Within LDA, WVZr4N6 (space group C2/m) (remark: not the ground state; doubtful: it includes the strain energy of another functional's geometry) is found to have a mixing enthalpy with respect to Immm Zr2VN3 and Immm Zr2WN3 of -12.66 meV atom⁻¹.